First-principles data

1. gas-phase ligand exchange between PtCl2(CO)2 and Al(CH3)3 to form Pt(CH3)Cl(CO)2 and Al(CH3)2Cl: ωB97X-D3(BJ) length of the reacting Pt–Cl bond in the first reactant 2.28 Å, Mayer bond order of the first reactant's reacting platinum–chlorine bond 0.81, net charge on the Pt atom in reactant 1 by Hirshfeld partitioning 0.33 e, length of the aluminum–carbon bond that reacts in the second reactant 1.96 Å, Mayer bond order of the second reactant's reacting aluminum–carbon bond 1.05, Hirshfeld charge at the Al center of the second reactant 0.59 e